| Compound | Symmetry | Functional | Density of electronic states at εF [per eV per atom] |
|---|---|---|---|
| trigonal Li5Zn2Al2 | P-3m1, no. 164 | r2SCAN | 0.26 |
| In4Ga5Sn2 | P2/m | r2SCAN | 0.39 |
| hexagonal Mg3NiRu2Sn3 | P-62m, no. 189 | r2SCAN | 0.44 |
| rhombohedral La4PTe3 | R-3m, no. 166 | r²SCAN+rVV10 | 0.50 |
| rhombohedral RhIr2Sn4 | R-3m, no. 166 | r2SCAN | 0.36 |
| orthorhombic Ni3Cu13 | Amm2, no. 38 | r2SCAN | 0.45 |
| Ba5SrBi4 | C2/m | r²SCAN+rVV10 | 0.066 |
| Ba8Pd2PtAu | P2/m | r2SCAN | 0.44 |
| Y3PdGa3Si2 | P-62m | r2SCAN | 0.37 |
| CuZnAl4 | I41/amd | r2SCAN | 0.25 |
| hexagonal SrCuOSe | P6_3mc, no. 186 | r2SCAN | 0.66 |
| monoclinic Ti2CoP | P2_1/m, no. 11 | r2SCAN | 0.70 |